Calculated properties

GaBPAs (R3m) was studied in r2SCAN, where its electronic density of states near the Fermi level (within about 0.4 eV) equals 0.043 states/eV per atom.

C substituting for N in NbMoN2 (P63/mmc) (1 in 16) was studied in PBE, where its electronic density of states near the Fermi level (within about 0.4 eV) equals 0.327 states/eV per atom.

ThCu2H2 (P6/mmm) was studied in LDA, where its electronic density of states near the Fermi level (within about 0.4 eV) equals 0.465 states/eV per atom.

Sn substituting for Al (next to 4 Pt) in Pt3CuAl8 (Cmmm) (1 in every 16 substituted) was studied in PBE, where its electronic density of states near the Fermi level (within about 0.4 eV) equals 0.369 states/eV per atom.

Pb substituting for In (site 3 of 4) in In4GaSb5 (Cm) (1 in 12) was studied in r2SCAN (remark: doubtful), where its electronic density of states near the Fermi level (within about 0.4 eV) equals 0.109 states/eV per atom.

Mo substituting for Hf in ordered Hf0.5Zr0.5 (P-6m2) (1 in every 18 substituted) was studied in PBEsol, where its electronic density of states near the Fermi level (within about 0.4 eV) equals 1.060 states/eV per atom.

Within r2SCAN+rVV10, Mo substituting for Cr in C15 NbCr2 (Fd-3m) (1 in every 16 substituted) (remark: doubtful) is found to have an electronic density of states near the Fermi level (within about 0.4 eV) of 0.927 states/eV per atom.

Within PBEsol, Ga substituting for Ge (next to 3 Ge and 1 Sn) in ordered Sn0.25Ge0.75 (P6_3mc) (dopant: Ga, 16.7%) is found to have an electronic density of states near the Fermi level (within about 0.4 eV) of 0.277 states/eV per atom.

GeSi2C2Sn (P3m1) was studied in PBEsol, where its electronic density of states near the Fermi level (within about 0.4 eV) equals 0.133 states/eV per atom.

A neutral vacant Au site (next to 7 In and 1 Sn) in Au2In3Sn (R3m) (supercell size: 24 atoms) was studied in PBE+D3, where its electronic density of states near the Fermi level (within about 0.4 eV) equals 0.361 states/eV per atom.

Within SCAN, rhenium (P6_3/mmc) is found to have an electronic density of states near the Fermi level (within about 0.4 eV) of 0.664 states/eV per atom.

Within PBE, a neutral vacant Mg site in MgPt2In3 (R3m) (supercell size: 24 atoms) is found to have an electronic density of states near the Fermi level (within about 0.4 eV) of 0.419 states/eV per atom.